DFT results

r2SCAN meta-GGA predicts that VReMn (I4mm) has a heat of formation of -0.2 eV atom⁻¹.
r2SCAN meta-GGA gives TiNbCo2 (Fm-3m) a heat of formation of -0.2 eV atom⁻¹.
r2SCAN+rVV10 predicts that KCrTe2 (P-3m1) has a heat of formation of -0.8 eV atom⁻¹.
r2SCAN+U gives CaYCrO4 (Cmc21) a heat of formation of -3.2 eV atom⁻¹.
GGA-PBE predicts that Hf5GaSb2 (I4/mcm) has a heat of formation of -0.5 eV atom⁻¹.
GGA-PBE gives HfPt3 (P63/mmc) a heat of formation of -1.0 eV atom⁻¹.
r2SCAN meta-GGA gives Li2TcO3 (C2/m) a heat of formation of -2.0 eV atom⁻¹.
r2SCAN meta-GGA gives Pd3TlPbS2 (R-3m) a heat of formation of -0.5 eV atom⁻¹.
r2SCAN meta-GGA gives Li8Ba2Cd9 (R-3m) a heat of formation of -0.2 eV atom⁻¹.
r2SCAN meta-GGA predicts that ErMo2GaAl3 (Fmm2) has a heat of formation of -0.4 eV atom⁻¹.
PBE0 predicts that HfO2 (Pmn21) has a heat of formation of -3.6 eV atom⁻¹. As measured, HfO2 (phase not stated) has a formation enthalpy of -1114 kJ/mol (298 K).
GGA-PBE predicts that Na2Au3Cd14 (R-3m) has a heat of formation of -0.1 eV atom⁻¹.
r2SCAN+U gives NiCoF6 (P21/c) a heat of formation of -2.0 eV atom⁻¹.
r2SCAN meta-GGA gives Cs3Al7O12 (R3m) a heat of formation of -2.9 eV atom⁻¹.
r2SCAN+rVV10 gives SnTe2 (P-3m1) a heat of formation of -0.1 eV atom⁻¹.
HSE06+D3 predicts that CrAt3 (R-3) has a heat of formation of -0.5 eV atom⁻¹.